Calculated properties

- MoSi2-type PdTi2: r2SCAN meta-GGA incompressibility 152 GPa
- trigonal Al2B2P3As (space group P3m1): HSE06 hybrid DFT lowest zone-centre optic mode frequency (negative when imaginary) 67.39 cm^-1
- tetragonal Pd4Ru2Sc3Zr3 (space group I4/mmm), +1.6% equibiaxial strain in (110), other strain components zero: r²SCAN+SOC N(E) within ~0.4 eV of EF 0.649 states/eV per atom, energy difference ΔE with respect to the unstrained lattice 9.321 meV/atom, half-trace of the in-plane stress tensor (compression negative) 4.931 GPa
- hexagonal Pd2Ge (space group P-62m), -1% biaxial strain in the (0001) plane: MS-B86bl average volume per atom 14.7 Å3/atom
- TaRhCoZn (space group I-4m2), at 20 GPa: HSE06 hybrid DFT (remark: without LO-TO splitting) ω_max(Γ) 272 cm^-1
- orthorhombic LiRb2CsF4 (space group Imm2): PET-MAD-S 1.6 (machine-learned potential) lowest zone-centre optic mode frequency (negative when imaginary) 35.02 cm^-1
- hexagonal AlMoTi6C4 (space group P-6m2): HISS average volume per atom 12.3 Å3/atom
- triclinic Cd2Mg2SeS3 (space group P1): SCAN+rVV10 average volume per atom 23.7 Å3/atom
- monoclinic ZnMgSb2O7 (space group C2): MACE-MPA-0 (machine-learned potential) average volume per atom 14.5 Å3/atom
- CaLaAgSe3 (space group P21/m): DFT (PBEsol) isotropic aggregate VS 2.203 km s⁻¹, θD from elastic constants 249.0 K
- triclinic SnAg2BeTeSe3 (space group P1): SOGGA E_form -0.26 eV per atom
- ZrGeO4 (space group I41/a), -1.5% biaxial strain in the (001) plane: r2SCAN meta-GGA energy difference ΔE with respect to the unstrained lattice 7.235 meV/atom, half-trace of the in-plane stress tensor (compression negative) -7.477 GPa
- monoclinic Al2Ag2TeSe3 (space group C2): rSCAN (remark: doubtful: it includes the strain energy of another functional's geometry) E_form -0.66 eV per atom
- hexagonal CuHfP (space group P-6m2): MACE-MPA-0 (machine-learned potential) incompressibility 170 GPa
- rhombohedral AuSr2O2Br (space group R-3m): DFT (PBEsol) (remark: without LO-TO splitting) ω_max(Γ) 595 cm^-1
- monoclinic ordered Sc0.6Ga0.4N (space group C2/m): DFT (PBEsol) εs 59.4
- monoclinic InNaSTe (space group Cc): r²SCAN+SOC calculated bandgap energy 1.92 eV
- Ta3VCr8 (space group P-4m2): DFT (PBEsol) lowest zone-centre optic mode frequency (negative when imaginary) 110.0 cm^-1
- tetragonal Ag3Pd (space group I4/mmm): vdW-DF3-opt2 calculated bandgap energy 0.00 eV
- KNaSr2Br6 (space group R3): HSE06 hybrid DFT (remark: without LO-TO splitting) ω_max(Γ) 142 cm^-1
- hexagonal In3AgIrTi3 (space group P-6): HSE06 hybrid DFT E_form -0.36 eV per atom
- orthorhombic TaW3Se4Te4 (space group Pmm2): HSE06 hybrid DFT N(E) within ~0.4 eV of EF 0.180 states/eV per atom
- cubic Ca4H3F5 (space group P-43m): DFT (PBEsol) E_form -2.69 eV per atom
- monoclinic BiSn2Be2Sb3 (space group C2): SCAN (remark: doubtful: it includes the strain energy of another functional's geometry) E_form 0.05 eV per atom